{"compound": "orthorhombic BaCaSn (001) surface", "space_group": "No. 62", "system": "14.3 Å thin film", "method": "HSE03", "electron affinity [eV]": 1.93}
{"compound": "trigonal SrMg2F6 (10-11) surface", "space_group": "No. 162", "system": "13.6 Å thin film", "method": "HSE", "electron affinity [eV]": 1.29}
{"compound": "monoclinic Tl5Br4I (100) surface", "space_group": "No. 12", "system": "20.3 Å thin film", "method": "r2SCAN-L", "electron affinity [eV]": 2.81}
{"compound": "Bi3AsS3", "space_group": "P21/m", "system": "(010) surface, 6.2 Å film", "method": "r²SCAN", "electron affinity [eV]": 4.62}
{"compound": "RbKC2", "space_group": "Pnma", "system": "(010) surface, 5.7 Å film", "method": "SCAN+rVV10", "electron affinity [eV]": 0.50}
{"compound": "BiAsSe3", "system": "2D form", "method": "GGA-PBEsol", "remark": "doubtful", "electron affinity [eV]": 5.02}
{"compound": "Hf3Zr2S4Se6", "system": "2D form", "method": "r2SCAN+rVV10", "electron affinity [eV]": 5.12}
{"compound": "Cd2ZnS2Te", "space_group": "P3m1", "system": "(11-20) surface, 10.4 Å film", "method": "GGA-PBEsol", "electron affinity [eV]": 4.17}
{"compound": "monoclinic KScTi2O6 (001) surface", "space_group": "No. 15", "system": "11.7 Å thin film", "method": "r2SCAN+D3(BJ)-ATM", "electron affinity [eV]": 2.27}
{"compound": "tetragonal Al2SiSe (110) surface", "space_group": "No. 122", "system": "8.0 Å thin film", "method": "r2SCAN+D3(BJ)", "electron affinity [eV]": 4.23}
{"compound": "rhombohedral Hg2Zn3Se2Te3 (11-20) surface", "space_group": "No. 160", "system": "6.5 Å thin film", "method": "HISS", "electron affinity [eV]": 3.86}
{"compound": "rhombohedral Pb2Sn2S3Se (10-10) surface", "space_group": "No. 166", "system": "4.8 Å thin film", "method": "SOGGA", "electron affinity [eV]": 4.19}
{"compound": "monoclinic Pb2CdSeTe2 (110) surface", "space_group": "No. 12", "system": "12.5 Å thin film", "method": "LDA", "electron affinity [eV]": 4.08}
{"compound": "rhombohedral Ga2NAs (11-20) surface", "space_group": "No. 160", "system": "7.2 Å thin film", "method": "LDA", "electron affinity [eV]": 4.64}
{"compound": "rhombohedral MgCu2Se2 (11-20) surface", "space_group": "No. 166", "system": "11.7 Å thin film", "method": "HSE", "electron affinity [eV]": 3.94}
{"compound": "rhombohedral MgBe2Zn2S5 (11-20) surface", "space_group": "No. 160", "system": "3.7 Å thin film", "method": "HSE", "electron affinity [eV]": 2.79}